Computed values

F6FrOs in R-3m, #166 was studied in DFT (PBEsol), where its theoretical energy band gap equals 1.28 eV.

Within HISS, AgCd2GaSeS3 in Cm is found to have a theoretical energy band gap of 2.39 eV.

Within HSE06+D3(BJ), PtSeTe in P-3m1 (-2.25% uniaxial strain along [1-100]) is found to have a theoretical energy band gap of 0.00 eV.

1T-tantalum disulfide in P-3m1, #164 ((0001) plane strained biaxially by +1.2%) was studied in rVV10, where its theoretical energy band gap equals 0.00 eV.